compound; system; functional; d(Si–H) for the bond broken by the reaction [Å]; MBO(Si–H) for the bond broken during the reaction; ruthenium–silicon distance for the bond that the reaction forms [Å]; Mayer bond order of the new Ru–Si bond made by the reaction; ruthenium–hydrogen distance for the bond that the reaction forms [Å]; Mayer bond order of the new Ru–H bond made by the reaction
an intermediate of the gas-phase oxidative addition Ru(CH2CHCH2)2 + SiH2Cl2 → RuH(CH2CHCH2)2(SiHCl2); singlet, with both the old and the new bonds; ωB97X-D3(BJ); 1.87; 0.32; 2.27; 0.90; 1.64; 0.61